GaCo₄Fe (space group C2/m), vanadium dissolved at low concentration by r2SCAN => solution energy of V -0.31 eV, solution enthalpy ΔH_sol of V at the solid solubility limit 0.44 eV, V solute misfit volume ΔV -0.4 Å^3
GaNb₄C₂ (space group Cmcm), vanadium dissolved at low concentration by r2SCAN => solution energy of V -0.35 eV, solution enthalpy ΔH_sol of V at the solid solubility limit 0.10 eV, V solute misfit volume ΔV -4.1 Å^3